Zr2Sn [P4/nmm], (100) surface, 10.2 Å film
functional: r²SCAN+rVV10
specific surface energy: 2.00 J/m^2

CaLaZn [I4mm], (110) surface, 10.2 Å film
functional: SG4
remark: doubtful: it includes the strain energy of another functional's geometry
specific surface energy: 0.79 J/m^2

Rb2TiF5 [Immm], (010) surface, 12.6 Å film
functional: DFT-r2SCAN
specific surface energy: 0.49 J/m^2

Pt2Cu [Pnma], (001) surface, 4.1 Å film
functional: MEAM (force field)
specific surface energy: 1.63 J/m^2

monoclinic Sn₂Zr₃Se₈ [C2/m], (110) facet, 20.0-Å-thick slab
functional: DFT-r2SCAN
specific surface energy: 0.37 J/m^2

orthorhombic Sc₃Ir₂Cu [Cmmm], (100) facet, 9.1-Å-thick slab
functional: DFT-PBEsol
specific surface energy: 1.64 J/m^2

tetragonal Cs₂CaCl₂I₂ [I4/mmm], (100) facet, 13.5-Å-thick slab
functional: HSE03
remark: doubtful: it includes the strain energy of another functional's geometry
specific surface energy: 0.17 J/m^2

tetragonal CdSe (cadmium selenide) [P4₂/mnm], (001) facet, 6.5-Å-thick slab
functional: DFT-HSE06
specific surface energy: 0.35 J/m^2

ZrPtSi [P-62m], (10-10) surface, 9.5 Å film
functional: DFT-PBEsol
specific surface energy: 2.29 J/m^2

tetragonal TiZnBi [I4/mmm], (001) facet, 13.7-Å-thick slab
functional: DFT-r2SCAN
specific surface energy: 0.29 J/m^2

B2 GdAl [Pm-3m], (110) surface, 5.1 Å film
functional: MACE-MPA-0 (machine-learned potential)
specific surface energy: 0.98 J/m^2

L12 Ni3Ge [Pm-3m], (311) surface, 5.3 Å film
functional: DFT-r2SCAN
specific surface energy: 2.22 J/m^2

tetragonal Sc₅Ir₄Pd [P4/mmm], (110) facet, 6.7-Å-thick slab
functional: PET-OMAD-S (machine-learned potential)
specific surface energy: 1.82 J/m^2

monoclinic Ba₂Ti₃Se₈ [C2/m], (110) facet, 13.2-Å-thick slab
functional: DFT-PBEsol
specific surface energy: 0.25 J/m^2

orthorhombic AgCu₆ [Immm], (100) facet, 3.9-Å-thick slab
functional: DFT (LDA)
remark: doubtful: it includes the strain energy of another functional's geometry
specific surface energy: 2.30 J/m^2

YAgSn [P63mc], (10-10) surface, 16.2 Å film
functional: DFT-PBEsol
specific surface energy: 1.45 J/m^2

tetragonal ScZr₄Cu [P4/mmm], (110) facet, 6.7-Å-thick slab
functional: DFT-PBEsol
specific surface energy: 1.65 J/m^2

tetragonal PbSn₄S₅ [I4], (100) facet, 13.7-Å-thick slab
functional: DFT-r2SCAN
specific surface energy: 0.11 J/m^2

monoclinic PdNiGe₂ [P2₁/m], (010) facet, 7.0-Å-thick slab
functional: MACE-MPA-0 (machine-learned potential)
specific surface energy: 1.14 J/m^2

trigonal MgBeZnTe₃ [P3m1], (11-20) facet, 10.6-Å-thick slab
functional: DFT-PBEsol
specific surface energy: 0.31 J/m^2

orthorhombic V₅Ge [Cmmm], (100) facet, 6.2-Å-thick slab
functional: SG4
remark: doubtful: it includes the strain energy of another functional's geometry
specific surface energy: 2.70 J/m^2

trigonal TiNb₂Ru₃ [P-3m1], (11-20) facet, 8.8-Å-thick slab
functional: r²SCAN+D3(BJ)
specific surface energy: 2.55 J/m^2

orthorhombic Ti₂WCo₃Ge₃ [Amm2], (010) facet, 10.5-Å-thick slab
functional: HSEsol
remark: doubtful: it includes the strain energy of another functional's geometry
specific surface energy: 2.14 J/m^2

tetragonal IrPt₃ [P4/nmm], (100) facet, 8.2-Å-thick slab
functional: DFT-HSE06
remark: doubtful: it includes the strain energy of another functional's geometry
specific surface energy: 2.37 J/m^2

trigonal Ta₂CN [P3m1], (11-20) facet, 9.7-Å-thick slab
functional: DFT-PBEsol
specific surface energy: 1.81 J/m^2

tetragonal Zr₂Rh₂In [P4/mbm], (100) facet, 7.5-Å-thick slab
functional: DFT-PBEsol
specific surface energy: 1.92 J/m^2

tetragonal AuAgIn [I4mm], (100) facet, 10.7-Å-thick slab
functional: SevenNet-l3i5 (machine-learned potential)
specific surface energy: 0.62 J/m^2

Ir2RhAl8 [Immm], (001) surface, 5.7 Å film
functional: DFT-HSE06
remark: doubtful: it includes the strain energy of another functional's geometry
specific surface energy: 1.86 J/m^2

tetragonal V₃Ni₂ [I4/mmm], (110) facet, 7.0-Å-thick slab
functional: DFT-r2SCAN
specific surface energy: 2.93 J/m^2

hexagonal IrCo [P-6m2], (11-20) facet, 5.3-Å-thick slab
functional: DFT (LDA)
remark: doubtful: it includes the strain energy of another functional's geometry
specific surface energy: 3.27 J/m^2

AlB2-type titanium diboride, (10-11) facet, 10.1-Å-thick slab
functional: HSE12s
remark: doubtful: it includes the strain energy of another functional's geometry
specific surface energy: 3.46 J/m^2

trigonal Ca₂H₃Br [P-3m1], (11-20) facet, 11.6-Å-thick slab
functional: DFT-HSE06
specific surface energy: 0.49 J/m^2